First-principles data

hybrid DFT (HSE06) run on tetragonal ordered Ca3Si0.5Ge0.5O in No. 123, 1 + 1 superlattice finished: mass per unit volume = 2.966 g/cc, mean nearest-neighbour distance = 2.549 Å, unit-cell edge length a = 4.710 Å, c-axis length = 9.419 Å, average distance from Ge to its 12 nearest neighbors = 3.333 Å, average distance from Si to its 12 nearest neighbors = 3.327 Å
DFT (r2SCAN) run on hexagonal GaSc2S in No. 194 finished: mass per unit volume = 4.092 g/cc, mean nearest-neighbour distance = 2.646 Å, unit-cell edge length a = 3.562 Å, c-axis length = 14.16 Å, average distance from Ga to its 6 nearest neighbors = 2.863 Å
DFT (r2SCAN) run on hexagonal AuCuTi in No. 191, 1 + 1 superlattice finished: mass per unit volume = 11.18 g/cc, mean nearest-neighbour distance = 2.594 Å, unit-cell edge length a = 4.509 Å, c-axis length = 5.203 Å, average distance from Au to its 11 nearest neighbors = 2.773 Å, average distance from Cu to its 11 nearest neighbors = 2.767 Å
hybrid DFT (HSE06) run on tetragonal Li2BaO2 in No. 141 finished: mass per unit volume = 3.868 g/cc, mean nearest-neighbour distance = 1.971 Å, unit-cell edge length a = 5.575 Å, c-axis length = 10.12 Å, average distance from Li to its 2 nearest neighbors = 1.799 Å
DFT (PBEsol) run on orthorhombic Au3Pd3Mo2 in No. 59, 2 + 2 superlattice finished: mass per unit volume = 14.80 g/cc, mean nearest-neighbour distance = 2.729 Å, unit-cell edge length a = 3.937 Å, lattice parameter b = 7.963 Å, c-axis length = 7.891 Å, average distance from Au to its 12 nearest neighbors = 2.829 Å
hybrid DFT (HSE06) run on w-aluminum nitride finished: mass per unit volume = 3.283 g/cc, mean nearest-neighbour distance = 1.886 Å, unit-cell edge length a = 3.104 Å, c-axis length = 4.970 Å, average distance from Al to its 4 nearest neighbors = 1.889 Å; vs measured: density = 3.255 g/cm³ (ceramic, 98-99.8% purity), a = 3.112 Å (wurtzite, 300 K)
DFT (PBEsol) run on rhombohedral ordered Mg2Zn1.5Cd1.5Co in No. 166, 1 + 1 superlattice finished: mass per unit volume = 6.127 g/cc, mean nearest-neighbour distance = 2.670 Å, unit-cell edge length a = 5.299 Å, c-axis length = 25.02 Å, average distance from Zn to its 6 nearest neighbors = 2.585 Å, average distance from Cd to its 6 nearest neighbors = 2.673 Å
DFT (r2SCAN) run on orthorhombic ordered Pd2AgZn0.5Hg0.5 in No. 47, 3 + 3 superlattice finished: mass per unit volume = 11.84 g/cc, mean nearest-neighbour distance = 2.674 Å, unit-cell edge length a = 4.277 Å, lattice parameter b = 6.981 Å, c-axis length = 12.79 Å, average distance from Zn to its 8 nearest neighbors = 2.628 Å
DFT (r2SCAN) run on Sc4RuCuAgGa in R3m, 1 + 1 superlattice finished: mass per unit volume = 6.014 g/cc, mean nearest-neighbour distance = 2.784 Å, unit-cell edge length a = 4.665 Å, c-axis length = 22.94 Å, average distance from Cu to its 14 nearest neighbors = 3.035 Å, average distance from Ag to its 14 nearest neighbors = 3.069 Å
DFT (PBEsol) run on tetragonal RhRuHf2 in No. 123, 2 + 2 superlattice finished: mass per unit volume = 13.89 g/cc, mean nearest-neighbour distance = 2.787 Å, unit-cell edge length a = 3.244 Å, c-axis length = 12.74 Å, average distance from Rh to its 8 nearest neighbors = 2.794 Å, average distance from Ru to its 8 nearest neighbors = 2.791 Å
hybrid DFT (HSE06) run on orthorhombic CdPb2Se3 in No. 71 finished: mass per unit volume = 7.750 g/cc, mean nearest-neighbour distance = 2.915 Å, unit-cell edge length a = 4.217 Å, lattice parameter b = 6.105 Å, c-axis length = 12.71 Å, average distance from Se to its 6 nearest neighbors = 3.014 Å
DFT (r2SCAN) run on monoclinic ordered Ba0.5Sr0.5Ag2Al in No. 12, 2 + 2 superlattice finished: mass per unit volume = 5.880 g/cc, mean nearest-neighbour distance = 2.829 Å, unit-cell edge length a = 12.11 Å, lattice parameter b = 4.334 Å, c-axis length = 15.29 Å, angle between the a and c axes of the conventional cell = 90.32 degrees
DFT (PBEsol) run on orthorhombic ordered Mo0.5W0.5Pt2Co in No. 38, 1 + 1 superlattice finished: mass per unit volume = 17.70 g/cc, mean nearest-neighbour distance = 2.630 Å, unit-cell edge length a = 4.380 Å, lattice parameter b = 5.336 Å, c-axis length = 9.457 Å, average distance from Mo to its 12 nearest neighbors = 2.684 Å
DFT (PBEsol) run on MnVRh2 in P4/mmm, 2 + 2 superlattice (remark: not the ground state) finished: mass per unit volume = 10.14 g/cc, mean nearest-neighbour distance = 2.600 Å, unit-cell edge length a = 2.655 Å, c-axis length = 14.48 Å, average distance from V to its 12 nearest neighbors = 2.638 Å, average distance from Mn to its 12 nearest neighbors = 2.609 Å
DFT (r2SCAN) run on tetragonal Ru3WTi2Ta2 in No. 123, 4 + 4 superlattice finished: mass per unit volume = 12.70 g/cc, mean nearest-neighbour distance = 2.694 Å, unit-cell edge length a = 3.135 Å, c-axis length = 25.13 Å, average distance from Ti to its 8 nearest neighbors = 2.702 Å, average distance from Ta to its 8 nearest neighbors = 2.733 Å
DFT (r2SCAN) run on Hf4InGa in C2/m finished: mass per unit volume = 12.00 g/cc, mean nearest-neighbour distance = 2.939 Å, unit-cell edge length a = 11.23 Å, lattice parameter b = 3.390 Å, c-axis length = 6.854 Å, angle between the a and c axes of the conventional cell = 107.6 degrees
hybrid DFT (HSE06) run on orthorhombic ordered K0.5Rb0.5BrF in No. 65, 1 + 1 superlattice finished: mass per unit volume = 3.408 g/cc, mean nearest-neighbour distance = 2.519 Å, unit-cell edge length a = 5.644 Å, lattice parameter b = 19.74 Å, c-axis length = 5.640 Å, average distance from Rb to its 5 nearest neighbors = 2.821 Å
DFT (r2SCAN) run on orthorhombic Ir5WTi3Ta3 in No. 65, 2 + 2 superlattice finished: mass per unit volume = 16.32 g/cc, mean nearest-neighbour distance = 2.675 Å, unit-cell edge length a = 4.252 Å, lattice parameter b = 12.79 Å, c-axis length = 13.70 Å, average distance from Ti to its 14 nearest neighbors = 2.854 Å
DFT (r2SCAN) run on L11 AgPt in No. 166 finished: mass per unit volume = 15.65 g/cc, mean nearest-neighbour distance = 2.792 Å, unit-cell edge length a = 2.792 Å, c-axis length = 14.28 Å, average distance from Pt to its 12 nearest neighbors = 2.833 Å
DFT (PBEsol) run on trigonal W2FeMnP4 in No. 164, 1 + 1 superlattice finished: mass per unit volume = 9.590 g/cc, mean nearest-neighbour distance = 2.314 Å, unit-cell edge length a = 3.230 Å, c-axis length = 11.54 Å, average distance from Fe to its 6 nearest neighbors = 2.231 Å, average distance from Mn to its 6 nearest neighbors = 2.304 Å
hybrid DFT (HSE06) run on orthorhombic MgCd2Se2Te in No. 44 finished: mass per unit volume = 4.887 g/cc, mean nearest-neighbour distance = 2.665 Å, unit-cell edge length a = 4.419 Å, lattice parameter b = 4.421 Å, c-axis length = 18.60 Å, average distance from Mg to its 4 nearest neighbors = 2.687 Å
DFT (r2SCAN) run on Au2In3 in P-3m1 finished: mass per unit volume = 10.52 g/cc, mean nearest-neighbour distance = 2.814 Å, unit-cell edge length a = 4.573 Å, c-axis length = 6.436 Å, average distance from Au to its 11 nearest neighbors = 3.171 Å
DFT (r2SCAN) run on tetragonal Pt4Co3Mo in No. 139 finished: mass per unit volume = 15.74 g/cc, mean nearest-neighbour distance = 2.681 Å, unit-cell edge length a = 3.801 Å, c-axis length = 15.38 Å, average distance from Pt to its 12 nearest neighbors = 2.698 Å
DFT (r2SCAN) run on monoclinic AgCuAs2S2 in No. 14, 2 + 2 superlattice finished: mass per unit volume = 5.034 g/cc, mean nearest-neighbour distance = 2.297 Å, unit-cell edge length a = 7.824 Å, lattice parameter b = 5.640 Å, c-axis length = 11.53 Å, angle between the a and c axes of the conventional cell = 92.20 degrees
DFT (r2SCAN) run on rhombohedral Sn2Mo3V3 in No. 155, 1 + 1 superlattice finished: mass per unit volume = 8.971 g/cc, mean nearest-neighbour distance = 2.568 Å, unit-cell edge length a = 7.096 Å, c-axis length = 8.635 Å, average distance from Mo to its 14 nearest neighbors = 2.909 Å, average distance from V to its 14 nearest neighbors = 2.911 Å
DFT (r2SCAN) run on tetragonal YSiGe in No. 119, 1 + 1 superlattice finished: mass per unit volume = 5.135 g/cc, mean nearest-neighbour distance = 2.623 Å, unit-cell edge length a = 3.941 Å, c-axis length = 15.79 Å, average distance from Si to its 3 nearest neighbors = 2.412 Å, average distance from Ge to its 3 nearest neighbors = 2.512 Å
DFT (PBEsol) run on cubic FeMn in No. 221 finished: mass per unit volume = 8.636 g/cc, mean nearest-neighbour distance = 2.401 Å, unit-cell edge length a = 2.772 Å, average distance from Mn to its 8 nearest neighbors = 2.401 Å
DFT (r2SCAN) run on PdGa in Pm-3m finished: mass per unit volume = 10.03 g/cc, mean nearest-neighbour distance = 2.665 Å, unit-cell edge length a = 3.078 Å, average distance from Ga to its 8 nearest neighbors = 2.665 Å
DFT (r2SCAN) run on trigonal PtAg2 in No. 164 finished: mass per unit volume = 13.90 g/cc, mean nearest-neighbour distance = 2.820 Å, unit-cell edge length a = 2.820 Å, c-axis length = 7.124 Å, average distance from Pt to its 12 nearest neighbors = 2.846 Å
DFT (r2SCAN) run on rhombohedral Zn5CdSe3S3 in No. 146, 1 + 1 superlattice finished: mass per unit volume = 4.849 g/cc, mean nearest-neighbour distance = 2.387 Å, unit-cell edge length a = 6.852 Å, c-axis length = 19.51 Å, average distance from S to its 4 nearest neighbors = 2.393 Å, average distance from Se to its 4 nearest neighbors = 2.472 Å
DFT (r2SCAN) run on tetragonal ordered Ba0.25Sr0.75InAs in No. 107 finished: mass per unit volume = 5.039 g/cc, mean nearest-neighbour distance = 2.756 Å, unit-cell edge length a = 6.357 Å, c-axis length = 18.91 Å, mean shortest distance from As to any other atom = 2.550 Å
DFT (r2SCAN) run on tetragonal ordered Cd0.5Hg0.5Se in No. 115, 2 + 2 superlattice finished: mass per unit volume = 6.674 g/cc, mean nearest-neighbour distance = 2.666 Å, unit-cell edge length a = 4.364 Å, c-axis length = 12.30 Å, average distance from Cd to its 4 nearest neighbors = 2.660 Å, average distance from Hg to its 4 nearest neighbors = 2.680 Å